titanium disilicide in Fddd, V randomly substituted for Ti, concentration 9% on the titanium sublattice, 2.9 per 100 sites overall by LDA on PBEsol geometries => density of states at the Fermi level 0.36 states/(eV atom)